Calculated properties

With r2SCAN+U, we obtain for manganese(III) phosphate (MnPO$_{4}$) (Pnma, #62) a saturation magnetization of 0.70 T.

With r²SCAN, we obtain for Zr2CrNi9 (P4/mmm) a saturation magnetization of 0.20 T and a spin polarisation P(E$_{F}$) of 90 %.

With r2SCAN+U, we obtain for Ba4CoTa10O30 (Imm2) a saturation magnetization of 0.058 T.

With r²SCAN, we obtain for MoPd$_{12}$In$_{3}$ (P4/mmm, #123) a saturation magnetization of 0.033 T and a spin polarisation P(E$_{F}$) of 20 %.

Calculations on NaYPuCl$_{6}$ (P$\bar{3}$1c, #163) with r2SCAN+U yield a saturation magnetization of 0.27 T.

With r2SCAN+U, we obtain for CsRb$_{2}$CrF$_{6}$ (P$\bar{1}$, #2) a saturation magnetization of 0.18 T.

With r²SCAN, we obtain for calcium ruthenium trioxide (CaRuO$_{3}$) (R$\bar{3}$c, #167) a saturation magnetization of 0.41 T and a spin polarisation P(E$_{F}$) of -100 %.

With r²SCAN, we obtain for Sc$_{10}$Ga$_{3}$As$_{3}$ (P$\bar{6}$2m, #189) a saturation magnetization of 0.039 T and a spin polarisation P(E$_{F}$) of -8 %.

With r²SCAN, we obtain for Bi2CdRhO6 (R3) a saturation magnetization of 0.085 T and a spin polarisation P(E$_{F}$) of -55 %.

With r²SCAN, we obtain for Y$_{5}$GeSi$_{2}$ (I4/mcm, #140) a saturation magnetization of 0.046 T and a spin polarisation P(E$_{F}$) of 64 %.

Calculations on Rb$_{2}$VO(P$_{2}$O$_{7}$) (P2$_{1}$2$_{1}$2$_{1}$, #19) with r2SCAN+U yield a saturation magnetization of 0.056 T.

Calculations on Fe3Co5 (C2) with r²SCAN yield a saturation magnetization of 2.34 T and a spin polarisation P(E$_{F}$) of -53 %.